Computed values

compound, case, theory, remark, result
α-cristobalite SiO2(101) with 4.9 Q³ silanols/nm², "surface O atom (bonded to Si, and to Hf of the adsorbate; 0.3 Å below the adsorbate-free surface's top heavy atom) beside the adsorbed product of the step O-Hf(NEtMe)3* + H2S → O-Hf(NEtMe)2(SH)* + HNEtMe (earlier: Hf(NEtMe)4 binds at O-H and loses NEtMe as HNEtMe), coverage 0.61 × 10¹⁴ cm⁻²", r²SCAN+rVV10, the product may have lower forms, length of the O–Si bond 1.59 Å; bond length between surface O and adsorbate Hf 1.98 Å
"aminated monoclinic HfO2(001), with 3.8 bridging NH2 and 3.8 bridging OH per nm²", "surface Hf atom (bonded to 6 O, and to O of the adsorbate; 1.6 Å below the adsorbate-free surface's top heavy atom) beside reacted CoCp(CO)2 (turned into C7H7CoNO2 (with NH2 from the slab, on Hf)), coverage 0.95 per nm²", HSE06 ΔSCF on r²SCAN+rVV10 geometries, "its lab check passed, but had no case like this; the surface is metastable, as it has a lower form; its calibration, in a metal, may not carry over; other products may be lower; less sure, as electrons probably drifted into a level that the hole pulls down; less sure for a transition metal in a compound", "EB(Hf 4f7/2) (adsorbate-free surface E_vac = 0, calibrated to one experimental line) 20.83 eV"